Computed values

At the LAK ΔSCF on r2SCAN geometries level, an O atom (neighbours Ga at 1.88 Å (which has 4 O), Ga at 1.89 Å (4 O), Zn at 1.92 Å (4 O)) in amorphous Ga-Zn oxide (Ga:Zn = 1:1) (defect-free, quenched sample 6) (remark: not checked against measurements; a learned potential made the glass) shows an O 1s core-level shift (CLS) from the mean O binding energy in the pristine film of 0.19 eV.
According to B3LYP-D4/C-PCM, the first transition state in the aqueous oxidation of the Ge-Si bond of Ge(SiH3)2(OH)-SiH3 (a cluster model of SiGe) by H2O2 with HF (3 further explicit waters, etchant at 1 mol/L, its parts already together, multistep oxidation; at this point: Si-F forms) has a length of the Ge–Si bond to the leaving group of 2.392 Å and an imaginary frequency magnitude of 89 cm-1.
At the r2SCAN+rVV10 level, the reaction Zn-O + HF → Zn-F + H-O of one molecule with one Zn-O bond in Zn2SiO4 (amorphous) (at one 2.05 Å bond picked as typical, with the attacked Zn bonded to 4 O, and the leaving O to 1 Si and 2 Zn at angles of 104° and 116° to the bond, before the molecule comes) (remark: a learned potential made the glass) shows a Bader charge on the attacked Zn atom of 1.36 e and a leaving O Bader charge of -1.49 e.
At the harmonic transition-state theory on r2SCAN+rVV10//rev-vdW-DF2 level, the reaction Hf(N(CH3)2)2CpN* → Hf(N(CH3)2)2(Cp)* + N* on Hf/N-terminated HfN(100) (remark: the same calculation in rev-vdW-DF2 missed its lab check on barriers; a lower minimum than the products' lies just after the saddle; only an estimate, as no saddle converged) shows a log10(k_rev/s⁻¹) at 300 °C, per site at unit coverages of 9.1.